Simulation summary

Crystal  System  Theory  Result
first transition state in the aqueous oxidation of the In-Sb bond of In(OH)2(H2O)-SbH2 (a cluster model of InSb) by H2O2  3 further explicit waters, etchant at 1 mol/L, multistep oxidation; at this point: In-O forms and 2 H transfers  ωB97M-V/SMD//B3LYP-D4  Wiberg index of the scissile In–Sb bond to the leaving group 1; IAO-derived charge of the indium center 1.20 e; leaving-antimony IAO charge 0.13 e; Wiberg index of the developing In···O bond 0.24
first intermediate in the cleavage of the In–Sb bond of the InSb cluster model InCl2(H2O)-SbH2 by H3PO4 in aqueous solution  3 further explicit waters, etchant at 1 mol/L, a path on which the metal first binds the new group; at this point: with the bond whole and a new group other than water on the metal  ωB97M-V/SMD//B3LYP-D4  Wiberg index of the scissile In–Sb bond to the leaving group 0.99; IAO-derived charge of the indium center 0.92 e; leaving-antimony IAO charge 0.17 e
the second transition state in the aqueous cleavage of the In-Sb bond of InCl2(H2O)-SbH2 (a cluster model of InSb) by OH⁻  3 further explicit waters, etchant at 1 mol/L, hydrolysis; at this point: H transfer  ωB97M-V/SMD//B3LYP-D4  Wiberg index of the scissile In–Sb bond to the leaving group 0.04; IAO-derived charge of the indium center 1.32 e; leaving-antimony IAO charge -0.19 e
intermediate formed during In–Sb scission of In(OH)2(H2O)-SbH2 (InSb model cluster) by OH⁻ in water  3 further explicit waters, etchant at 1 mol/L, hydrolysis; at this point: with the bond broken and no new group other than water on the metal  ωB97M-V/SMD//B3LYP-D4  Wiberg index of the scissile In–Sb bond to the leaving group 0.06; IAO-derived charge of the indium center 1.56 e; leaving-antimony IAO charge -0.51 e